Computed values

Compound; Space group; Functional; Result
MgBeCl4; #63; HSE; calculated band gap 6.0 eV
TcAs2; #58; optB88-vdW; volume 18 Å³ per atom